DFT results

K$_{2}$Li$_{2}$SnTe$_{4}$ in No. 42 (ε$_{biax}$ = +3.6% in the (001) plane) was studied in r²SCAN (remark: without LO-TO splitting), where its highest Γ-point phonon frequency equals 335 1/cm.

ordered Ba$_{0.5}$Sr$_{0.5}$SO$_{4}$ in No. 148 was studied in HISS+SOC (remark: without LO-TO splitting), where its highest Γ-point phonon frequency equals 1241 1/cm.

Within DFT-LDA, lithium indium ditelluride in No. 164 (external pressure of 2 GPa) (remark: without LO-TO splitting) is found to have a highest Γ-point phonon frequency of 278 1/cm.

Within MACE-MPA-0 (machine-learned potential), ReAlB$_{4}$ in No. 191 (remark: without LO-TO splitting) is found to have a highest Γ-point phonon frequency of 873 1/cm.

NbCo$_{5}$ in No. 189 (lattice fixed to that of MnCo$_{5}$) was studied in GGA-PBEsol (remark: without LO-TO splitting), where its highest Γ-point phonon frequency equals 347 1/cm.

Pb$_{3}$Sn$_{3}$Se$_{2}$Te$_{4}$ in No. 12 was studied in r²SCAN (remark: without LO-TO splitting), where its highest Γ-point phonon frequency equals 125 1/cm.

Ga3Al2P3Sb2 in Imm2 was studied in GGA-PBEsol (remark: without LO-TO splitting), where its highest Γ-point phonon frequency equals 414 1/cm.

In experiments on SnO2 (rutile, P42/mnm), the highest zone-centre phonon is 776 cm⁻¹ (single crystal, B2g, Raman). anatase-type tin(IV) oxide was studied in r²SCAN (remark: without LO-TO splitting), where its highest Γ-point phonon frequency equals 753 1/cm.